1. YAl3N4 (Cm, monoclinic), Ce_Al center, alloy with ordered site occupancy, 2a crystallographic site with 4 adjacent nitrogen atoms, 1.96 Å away on average: DD-RSH-CAM (remark: not checked against measurements) spectral width of the emission at T = 300 K (e⁻ capture, initial q = +1) 0.68 eV
2. Al4Sb3As (P-43m, cubic), Cr_i center, atomically ordered alloy: DD-RSH-CAM (remark: a lower state may be missing; a charge may not be stable; this method missed its lab check on levels) spectral width of the emission at T = 300 K (e⁻ capture, initial q = +2) 0.19 eV
3. zinc-blende BP (F-43m), Ag on B's site: DD-RSH-CAM full width at half maximum of the emission band at 300 K for hole capture at charge -1 0.22 eV
4. InAl3As4 (P-43m, cubic), Au_Al center, atomically ordered alloy: DD-RSH-CAM full width at half maximum of the emission band at 300 K for hole capture at charge -2 0.23 eV